First-principles data

According to DFT (PBE), monoclinic H<sub>2</sub>NaO<sub>2</sub>Rb [Pm, no. 6] (+1% biaxial strain in the (001) plane) (remark: without LO-TO splitting) has a maximum zone-center phonon frequency (no LO-TO splitting) of 3729 cm-1. At the PET-OMat-S (machine-learned potential) level, trigonal AsIrPPb [P3m1, no. 156] (+2% biaxial strain in the (0001) plane) shows an E(ε) − E(0) of 2.831 meV/atom and an average of the two in-plane principal stresses (tension taken as positive) of 0.987 GPa. According to PET-MAD-S 1.6 (machine-learned potential), InGaO3 [Cm] (-2.4% biaxial strain in the (010) plane) has an E(ε) − E(0) of 11.91 meV/atom and an average of the two in-plane principal stresses (tension taken as positive) of -6.608 GPa. At the DFT (PBE) level, rhombohedral Ge<sub>5</sub>Si<sub>2</sub>Sn<sub>3</sub> [R3m, no. 160] (-0.8% uniaxial strain along [0001]) shows an average lateral strain of 0.148 %. According to HSEsol, rhombohedral MnSe (manganese(II) selenide) [R-3m, no. 166] (-1% biaxial strain in the (11-20) plane) has a maximum spin magnetic moment on a single atom of 4.367 Bohr magnetons. According to DFT (r2SCAN), orthorhombic FePd<sub>2</sub>Pt [Fmmm, no. 69] (spins ferromagnetic) has a magnetization M of 1.06 μ_B/atom. According to r2SCAN+rVV10, tetragonal Ba<sub>2</sub>NbO<sub>6</sub>Sc [P4/mmm, no. 123] (remark: doubtful) has a directional harmonic mean hole mass ⟨1/m<sub>h</sub>*⟩⁻¹ of 1.644 m₀. At the MACE-MPA-0+D3(BJ) (machine-learned potential) level, tetragonal In<sub>2</sub>NP [P-4m2, no. 115] shows a formation energy from the elements of 0.00 eV atom⁻¹.